According to GFN1-xTB (tight binding), Cu2ZnCl4 (I-42m) has an incompressibility of 21 GPa.

According to DFT-HSE06, Tl2MnGeTe4 (I-42m) has an incompressibility of 21 GPa.

At the DFT-r2SCAN level, MgSc2Ru (P4/mmm) shows an incompressibility of 72 GPa.

At the EAM (force field) level, Fe2Ni3Pd4 (C2/m) shows an incompressibility of 162 GPa.

At the SevenNet-0 (machine-learned potential) level, Co2Pt5Ni5 (C2/m) shows an incompressibility of 227 GPa.

At the DFT-PBEsol level, Pb2Mg2SSe3 (P4mm) shows an incompressibility of 55 GPa.

According to PET-OMat-S (machine-learned potential), B4Al3Sb4As3 (Imm2) has an incompressibility of 77 GPa.

According to DFT-PBEsol, AlB2-type NbB2 (P6/mmm) has an incompressibility of 303 GPa.

At the PET-OMat-S (machine-learned potential) level, Nb2Ru5Ir (Pmmm) shows an incompressibility of 259 GPa.

At the EAM (force field) level, Ta8Ni (I4/mmm) shows an incompressibility of 170 GPa.

According to rigid-ion Morse (force field), Ba3GeO5 (P-43m) has an incompressibility of 57 GPa.

According to DFT-r2SCAN, Pt3Ni3GeSi5 (P4mm) has an incompressibility of 180 GPa.

According to DFT-r2SCAN, Ti2TaMoRh2 (P4mm) (lattice fixed to that of Ti2TaMoCu2) has an incompressibility of 213 GPa.

At the PET-MAD-S 1.6 (machine-learned potential) level, MgSnB4 (P6/mmm) shows an incompressibility of 140 GPa.

According to PET-MAD-S 1.6 (machine-learned potential), Mg4ZnSeTe4 (Cm) has an incompressibility of 40 GPa.

At the GAM level, Sr3SnSe (Pm-3m) shows an incompressibility of 24 GPa.

According to DFT-PBEsol, CaTaNO2 (P4mm) has an incompressibility of 124 GPa.

At the DFT-HSE06 level, MgCdTe2 (P-4m2) shows an incompressibility of 38 GPa.

According to DFT-r2SCAN, La2In2Ge2O (I4/mmm) (on the lattice of La2Y2Ge2O) has an incompressibility of 54 GPa.

At the PET-OMat-S (machine-learned potential) level, Zn2SbPO6 (Cmcm) shows an incompressibility of 90 GPa.

According to DFT-PBEsol, Mn3Pt5 (P4/mmm) (remark: not the ground state) has an incompressibility of 201 GPa.

According to SevenNet-0 (machine-learned potential), WRu2Ni3Al4 (P4mm) has an incompressibility of 207 GPa.

According to DFT-PBEsol, Y2MnNi4Sb3 (P-4m2) has an incompressibility of 120 GPa.

At the MACE-MPA-0 (machine-learned potential) level, Mg3Rh4Ga (P4/mmm) shows an incompressibility of 122 GPa.

At the DFT-r2SCAN level, SrRuTeO6 (P312) shows an incompressibility of 104 GPa.

According to PET-OMat-S (machine-learned potential), NaTl2TaSe4 (I-42m) has an incompressibility of 20 GPa.

According to DFT (LDA), Sr2CdH6 (P-3m1) has an incompressibility of 56 GPa.

At the DFT-PBEsol level, Sr2NiH4 (I4/mmm) shows an incompressibility of 39 GPa.

According to DFT-r2SCAN, SnSe2 (Pbca) (remark: doubtful) has an incompressibility of 40 GPa.

At the PET-OMAD-S (machine-learned potential) level, TlPbBr3 (Pm-3m) shows an incompressibility of 23 GPa.

According to DFT-PBEsol, Ti4MoIr3 (I4/mmm) (lattice fixed to that of Hf4MoIr3) has an incompressibility of 111 GPa.

According to DFT-r2SCAN, CaSiSe3 (Pm-3m) has an incompressibility of 61 GPa.